Ge1 O4 Si1 (P2/c) by r²SCAN -> average Si-site bond length (6 nearest neighbors) 1.786 Å
HfSi2O6 (Cm) by r²SCAN -> average Si-site bond length (6 nearest neighbors) 1.822 Å
lutetium orthosilicate (C2/c) by HSE06 -> average Si-site bond length (6 nearest neighbors) 1.815 Å